cleavage of the Ti–O bond by HCl in water for the Ti(OH)F₂-OTi(OH)₃ cluster model of TiO₂, reactants plus 3 explicit H2O, preformed etchant complex conc. 1 M, incoming group attaches to the metal first by r²SCAN-D4/SMD//B3LYP-D4 (remark: this method missed its lab check; the vibrations don't confirm a saddle; the metal has fewer neighbors than in many solids, so may react far more easily than its film; the metal may hold too few waters; ωB97M-V's barriers on metals are below measured ones; forms with a further bridge, which can be much lower, were left out) -> Gibbs energy barrier at 25 °C (largest rise from the reactants or any minimum reached first, even off the path) 52.6 kJ/mol, log10 of the Eyring rate per bond in s⁻¹ (25 °C, 1 mol/L of preassociated etchant) 3.6
oxidation of the Si-Si bond in the SiH(OSiH₃)(SiH₃)-SiH₃ cluster (a model for the native oxide of silicon) by H₂O₂ in the presence of HCl in aqueous medium, explicit solvation +3 H2O, 1 M etchant, components pre-bound, alternative to the lowest path located, stepwise oxidation by PBE0-D3(BJ)/SMD//B3LYP-D4 (remark: this method missed its lab check) -> Gibbs energy barrier at 25 °C (largest rise from the reactants or any minimum reached first) 111.1 kJ/mol
the aqueous oxidation of the Si-Ge bond of SiH3-GeH3 (a cluster model of SiGe) by H2O2 with NH3, 3 further explicit waters, etchant at 1 mol/L, its parts already together, multistep oxidation by LC-ωPBE-D3(BJ)/SMD//B3LYP-D4 (remark: this method missed its lab check; ωB97M-V's barriers for Ge and SiGe are far above those from measured etch rates) -> Gibbs energy barrier at 25 °C (largest rise from the reactants or any minimum reached first) 102.3 kJ/mol, log10 of the Eyring rate per bond in s⁻¹ (25 °C, 1 mol/L of preassociated etchant) -5.1
cleavage of the Si-N bond in Si(NH₂)F₂-N(SiH₃)₂ (a Si3N4 model cluster) by aqueous F⁻, microsolvated by 3 additional waters, etchant at 1 mol L⁻¹, second alternative to the lowest-energy path found, associative mechanism by PBE0-D3(BJ)/SMD//B3LYP-D4 (remark: this method missed its lab check; ωB97M-V's Si-N barriers are far below those from measured etch rates) -> Gibbs energy barrier at 25 °C (largest rise from the reactants or any minimum reached first) 66.7 kJ/mol
acid attack by aqueous H₃O⁺ on the silicon nitride model cluster Si(NH₂)₂(OH)-NHSiH₃ with hydrolysis of its Si–N bond, +1 explicit H₂O, etchant 1 mol/L, alternative associative pathway (not the lowest-barrier one found) by DLPNO-CCSD(T)/CBS//B3LYP-D4 plus ωB97M-V/SMD solvation (remark: this method missed its lab check; with so few waters the barrier may be far off; ωB97M-V's Si-N barriers are far below those from measured etch rates) -> Gibbs energy barrier at 25 °C (largest rise from the reactants or any minimum reached first) 108.9 kJ/mol
the aqueous cleavage of the B-O bond of B(OH)2-OSi(OH)3 (a cluster model of borosilicate glass) by H3PO4 with H3O⁺, 3 further explicit waters, etchant at 1 mol/L, its parts already together, associative path by ωB97M-V/SMD//B3LYP-D4 (remark: this method missed its lab check) -> Gibbs energy barrier at 25 °C (largest rise from the reactants or any minimum reached first) 63.0 kJ/mol, log10 of the Eyring rate per bond in s⁻¹ (25 °C, 1 mol/L of preassociated etchant) 1.7
Si-N scission by HF with H₃PO₄ (aqueous, SiCN modeled as the cluster Si(CH₃)(NH₂)₂-NHSiH₃), microsolvated by 3 additional H2O, c(preassociated etchant) = 1 mol/L, associative path by PBE0-D3(BJ)/SMD//B3LYP-D4 (remark: this method missed its lab check; probably overstates the barrier, as another protonated group would leave first; another of the molecules may react from a side branch more easily; ωB97M-V's Si-N barriers are far below those from measured etch rates) -> Gibbs energy barrier at 25 °C (largest rise from the reactants or any minimum reached first) 43.7 kJ/mol, log10 of the Eyring rate per bond in s⁻¹ (25 °C, 1 mol/L of preassociated etchant) 5.1
reaction of the HF₂⁻ anion with Si(OH)₂F–OSiH₃ (model compound for SiO₂) that cleaves the Si–O linkage in water, no extra explicit H2O, [etchant] = 1 M, associative mechanism by ωB97M-V/C-PCM//B3LYP-D4 (remark: this method missed its lab check; with so few waters the barrier may be far off) -> Gibbs energy barrier at 25 °C (largest rise from the reactants or any minimum reached first) 36.6 kJ/mol, log10 of the Eyring rate per bond in s⁻¹ (25 °C, 1 mol/L of etchant) 6.4
Si–Cl bond-breaking reaction in water between HF and the Si(SiH₃)₃–Cl cluster model of halogen-etched Si, 4 additional explicit waters, etchant concentration 1 mol/L, direct mechanism with no adduct formation, alternative to the lowest-energy path located by LC-ωPBE-D3(BJ)/SMD//B3LYP-D4 (remark: this method missed its lab check) -> Gibbs energy barrier at 25 °C (largest rise from the reactants or any minimum reached first) 39.5 kJ/mol
the aqueous cleavage of the Si-C bond of SiF3-C2H5 (a cluster model of a low-k film, as made or after a plasma) by F⁻, 3 further explicit waters, etchant at 1 mol/L, an alternative to the lowest path found, associative path by ωB97M-V/SMD//B3LYP-D4 (remark: this method missed its lab check) -> Gibbs energy barrier at 25 °C (largest rise from the reactants or any minimum reached first) 142.4 kJ/mol
aqueous-phase reaction Si(CH₂OH)(OH)₂-OSiH₃ + HF + H₃O⁺ breaking the Si-O bond (cluster model of a low-k film or silane monolayer), microsolvated by 3 additional H2O, c(preassociated etchant) = 1 mol/L, associative path by LC-ωPBE-D3(BJ)/SMD//B3LYP-D4 (remark: this method missed its lab check) -> Gibbs energy barrier at 25 °C (largest rise from the reactants or any minimum reached first) 49.7 kJ/mol, log10 of the Eyring rate per bond in s⁻¹ (25 °C, 1 mol/L of preassociated etchant) 4.1
reaction of the OH⁻ anion with ScF₂(H₂O)–NHSc(OH)₂(H₂O) (model compound for ScN) that cleaves the Sc–N linkage in water, hydrolytic pathway, 1 M etchant, 3 added explicit waters by ωB97M-V/C-PCM//B3LYP-D4 (remark: this method missed its lab check; the metal has fewer neighbors than in many solids, so may react far more easily than its film; the metal may hold too few waters; ωB97M-V's barriers on metals are below measured ones; forms with a further bridge, which can be much lower, were left out) -> Gibbs energy barrier at 25 °C (largest rise from the reactants or any minimum reached first) 49.1 kJ/mol, log10 of the Eyring rate per bond in s⁻¹ (25 °C, 1 mol/L of etchant) 4.2
cleavage of the Si–C bond in Si(OH)₂F-CH₃, a molecular model of low-k organosilicate glass, by aqueous HF + H₃O⁺, reactants plus 3 explicit H2O, preformed etchant complex conc. 1 M, associative mechanism, alt. to lowest path found by DLPNO-CCSD(T)/CBS//B3LYP-D4 plus ωB97M-V/SMD solvation (remark: this method missed its lab check) -> Gibbs energy barrier at 25 °C (largest rise from the reactants or any minimum reached first) 160.8 kJ/mol
the aqueous cleavage of the Si-N bond of Si(NHSiH3)(NH2)2-NH2 (a cluster model of silicon nitride) by acid hydrolysis with H3O⁺, 3 further explicit waters, etchant at 1 mol/L, associative path by ωB97M-V/C-PCM//B3LYP-D4 (remark: this method missed its lab check; ωB97M-V's Si-N barriers are far below those from measured etch rates) -> Gibbs energy barrier at 25 °C (largest rise from the reactants or any minimum reached first, even off the path) 28.5 kJ/mol
Si–O bond cleavage in SiH₂(GeH₃)-OH (a cluster model of SiGe) by F⁻ in aqueous solution, extra explicit waters: 3, etchant: 1 M, mechanism: associative by r²SCAN-D4/SMD//B3LYP-D4 (remark: this method missed its lab check; rough, as its top isn't a saddle) -> Gibbs energy barrier at 25 °C (largest rise from the reactants or any minimum reached first) 78.5 kJ/mol, log10 of the Eyring rate per bond in s⁻¹ (25 °C, 1 mol/L of etchant) -1.0
the aqueous cleavage of the Mo-O bond of MoO2(OH)-OMoO2OH (a cluster model of MoO3) by HF2⁻, 2 further explicit waters, etchant at 1 mol/L, a path on which the metal first binds the new group by ωB97M-V/SMD//B3LYP-D4 (remark: this method missed its lab check; the metal has fewer neighbors than in many solids, so may react far more easily than its film; the metal may hold too few waters; ωB97M-V's barriers on metals are below measured ones; forms with a further bridge, which can be much lower, were left out) -> Gibbs energy barrier at 25 °C (largest rise from the reactants or any minimum reached first) 28.1 kJ/mol, log10 of the Eyring rate per bond in s⁻¹ (25 °C, 1 mol/L of etchant) 7.9
reaction of H₃PO₄(aq) with the low-k SiOCH model cluster Si(OH)₂F-CH₃ that cleaves the Si–C bond, extra explicit waters: 3, etchant: 1 M, mechanism: associative by PBE0-D3(BJ)/SMD//B3LYP-D4 (remark: this method missed its lab check) -> Gibbs energy barrier at 25 °C (largest rise from the reactants or any minimum reached first) 159.0 kJ/mol, log10 of the Eyring rate per bond in s⁻¹ (25 °C, 1 mol/L of etchant) -15.1
neutral aqueous hydrolysis of GaF₂(H₂O)–NHGa(OH)₂(H₂O) (a cluster mimicking GaN) at the Ga–N bond, neat H₂O, hydrolytic route, 3 added explicit H₂O by PBE0-D3(BJ)/SMD//B3LYP-D4 (remark: this method missed its lab check; the metal has fewer neighbors than in many solids, so may react far more easily than its film; the metal may hold too few waters; ωB97M-V's barriers on metals are below measured ones; forms with a further bridge, which can be much lower, were left out) -> Gibbs energy barrier at 25 °C (largest rise from the reactants or any minimum reached first) 54.7 kJ/mol, log10 of the Eyring rate per bond in s⁻¹ (25 °C, in pure water) 3.2
aqueous cleavage of the Ti-N bond of Ti(OOH)(OH)2-NHTi(OH)3 (a cluster model of titanium nitride in peroxide) by acid hydrolysis with H3O⁺, hydrolytic pathway, 1 M etchant, 3 added explicit waters by r²SCAN-D4/SMD//B3LYP-D4 (remark: this method missed its lab check; the metal has fewer neighbors than in many solids, so may react far more easily than its film; the metal may hold too few waters; ωB97M-V's barriers on metals are below measured ones; forms with a further bridge, which can be much lower, were left out) -> Gibbs energy barrier at 25 °C (largest rise from the reactants or any minimum reached first) 17.6 kJ/mol, log10 of the Eyring rate per bond in s⁻¹ (25 °C, 1 mol/L of etchant) 9.7
the aqueous cleavage of the Si-O bond of Si(OH)3-OAs(OH)2 (a cluster model of arsenic-doped oxide) by HO2⁻ (keeping its O-O bond), 3 further explicit waters, etchant at 1 mol/L, associative path by PBE0-D3(BJ)/SMD//B3LYP-D4 (remark: this method missed its lab check) -> Gibbs energy barrier at 25 °C (largest rise from the reactants or any minimum reached first) 51.7 kJ/mol, log10 of the Eyring rate per bond in s⁻¹ (25 °C, 1 mol/L of etchant) 3.7
aqueous SiHF₂-SiH₃ + H₃O⁺ reaction (acid hydrolysis of the Si–Si bond in a cluster model of silicon), 3 additional explicit waters, etchant concentration 1 mol/L, direct mechanism with no adduct formation, alternative to the lowest-energy path located by ωB97M-V/C-PCM//B3LYP-D4 (remark: this method missed its lab check; probably too high, as the hydronium must stay beside the bond) -> Gibbs energy barrier at 25 °C (largest rise from the reactants or any minimum reached first) 186.5 kJ/mol
the aqueous cleavage of the Si-O bond of Si(OH)2-O in the ring Si(OH)2O(SiH2O)4 (a cluster model of SiO2) by HF with HCl, 3 further explicit waters, etchant at 1 mol/L, its parts already together, associative path by ωB97M-V/SMD//B3LYP-D4 (remark: this method missed its lab check) -> Gibbs energy barrier at 25 °C (largest rise from the reactants or any minimum reached first) 55.8 kJ/mol, log10 of the Eyring rate per bond in s⁻¹ (25 °C, 1 mol/L of preassociated etchant) 3.0
Si-C bond rupture in the SiF₃-CH₂OH model cluster by HF₂⁻(aq), representing a pristine or plasma-processed low-k film, extra explicit waters: 3, etchant: 1 M, mechanism: associative by DLPNO-CCSD(T)/CBS//B3LYP-D4 plus ωB97M-V/SMD solvation (remark: this method missed its lab check) -> Gibbs energy barrier at 25 °C (largest rise from the reactants or any minimum reached first) 112.7 kJ/mol, log10 of the Eyring rate per bond in s⁻¹ (25 °C, 1 mol/L of etchant) -7.0
the aqueous cleavage of the Si-H bond of SiH(SiH3)(OH)-H (a cluster model of silicon) by water, 3 further explicit waters, in pure water, associative path by ωB97M-V/C-PCM//B3LYP-D4 (remark: this method missed its lab check) -> Gibbs energy barrier at 25 °C (largest rise from the reactants or any minimum reached first) 107.9 kJ/mol, log10 of the Eyring rate per bond in s⁻¹ (25 °C, in pure water) -6.1